Q: What does HSE06 + spin-orbit coupling give for valence-band holes in BaIn2La2S7 [#55]?
A: The (PF/τ)_max (300 K) is 18 ×10¹⁰ W/(m K² s), the (PF/τ)_max (600 K) is 27 ×10¹⁰ W/(m K² s) and the (PF/τ)_max (900 K) is 31 ×10¹⁰ W/(m K² s).

Task: estimate the DFT (r2SCAN) result for Bi2Pt2Y7 [#44].
Answer: electric field gradient Vzz at Pt 27.0 ×10²¹ V/m² and (Vxx − Vyy)/Vzz at the Pt site 0.50

Q: What does HSE06 + spin-orbit coupling give for CeLi2P2 [#164] (remark: The electrons are so heavy that they may hop rather than move in bands, which the calculation assumes)?
A: The Seebeck coefficient S of the undoped material at 900 K is 756 uV/K.

Q: What does DFT (r2SCAN) give for HfIr4Zn2Zr [#123]?
A: The electric field gradient Vzz at Hf is -0.25 ×10²¹ V/m², the Hf quadrupolar coupling constant CQ (absolute value) is 20.2 MHz and the highest Hf NQR frequency is 4.32 MHz.